At the PBEsol level, MoN (space group P63/mmc) (+2.4% biaxial strain in the (10-10) plane, other dimensions held) shows a N(E) within ~0.2 eV of E_F of 0.410 states/eV per atom, a strain energy per atom of 31.84 meV per atom and a mean in-plane stress σ_∥ (positive = tensile) of 20.38 GPa.
According to LDA, rhombohedral Sb has a N(E) within ~0.2 eV of E_F of 0.066 states/eV per atom.
According to HSE12, Pt2Cu (space group #15) (constrained to the Al2Cu lattice) has a N(E) within ~0.2 eV of E_F of 0.675 states/eV per atom.
According to r²SCAN, ordered Hf0.5Zr0.5Ni2B2 (space group #65) ([001]–[010] shear strain: +2.4%) has a N(E) within ~0.2 eV of E_F of 0.513 states/eV per atom, a strain energy per atom of 3.135 meV per atom and a τ_shear of 4.187 GPa.
According to HSE06, W5Ru (space group #65) has a N(E) within ~0.2 eV of E_F of 0.611 states/eV per atom.
According to LDA, ZnGe (space group #12) has a N(E) within ~0.2 eV of E_F of 0.210 states/eV per atom, a Fermi velocity averaged over the Fermi surface of 9.591 10⁵ m/s, an orientationally averaged unscreened plasma frequency of 5.843 eV and a directionally averaged resistivity–mean free path product of 16.20 10⁻¹⁶ Ω m².
At the PBEsol level, KBaTi2O6 (space group Pmm2) shows a N(E) within ~0.2 eV of E_F of 0.513 states/eV per atom, a G_Hill of 76.57 GPa, an E_Hill of 190.8 GPa, a Voigt-Reuss-Hill Poisson ratio ν_VRH of 0.246, a longitudinal wave speed c_L in a polycrystal of 6.772 km/s and an aggregate shear-wave velocity V_S of 3.933 km/s.
At the PBEsol level, TiPd2 (space group #139) (ε_[001] = -1%, uniaxial) shows a N(E) within ~0.2 eV of E_F of 0.705 states/eV per atom, a Fermi velocity averaged over the Fermi surface of 3.179 10⁵ m/s, a strain energy per atom of 0.674 meV per atom and a uniaxial tensile stress (negative in compression) of -1.538 GPa.
At the PBEsol level, Zr2Co3Al (space group #166) shows a N(E) within ~0.2 eV of E_F of 0.866 states/eV per atom, a G_Hill of 82.79 GPa, an E_Hill of 215.2 GPa, an elastic tensor component C11 of 326.6 GPa, an elastic tensor component C12 of 93.31 GPa and an elastic tensor component C13 of 119.5 GPa.
At the HLE17 level, HfNb5 (space group #12) (constrained to the TiNb5 lattice) shows a N(E) within ~0.2 eV of E_F of 1.501 states/eV per atom.
At the WC level, CoIr7 (space group #225) shows a N(E) within ~0.2 eV of E_F of 1.220 states/eV per atom, a spin polarization around the Fermi energy of 15.71 % and a max. atomic spin moment m_s of 1.525 Bohr magnetons.
According to HSE06, InGaPSb (space group P3m1) (on the lattice of InGaAsSb) has a N(E) within ~0.2 eV of E_F of 0.064 states/eV per atom.